Simulation summary

[r²SCAN] Cd3SbBr3 (Pm): average electron effective mass = 0.19 m_0
[HSE06] tetragonal Sr2CaPBi (#123): computed Eg (direct) = 0.314 eV
[PBEsol+SOC] CuPt-ordered Ga2PAs (R3m): mh* (harmonic average over directions) = 0.134 m_0
[DSH] cubic Rb3SF (#221): computed Eg (direct) = 4.196 eV, median optical transition energy = 8.617 eV
[SCAN+rVV10] monoclinic NaP3O8 (#12): median optical transition energy = 13.86 eV
[r²SCAN] In2Ga2Bi2AsSb (C2): electronic DOS in a window of about ±0.2 eV centered on the Fermi energy = 0.033 states/eV per atom
[optB88-vdW] tetragonal Zr5Zn2Al (#139): electronic DOS in a window of about ±0.2 eV centered on the Fermi energy = 0.894 states/eV per atom
[SevenNet-l3i5 (machine-learned potential)] trigonal GaB5P6 (#156): lowest optical phonon frequency at Γ (imaginary shown as negative) = 62.15 cm^-1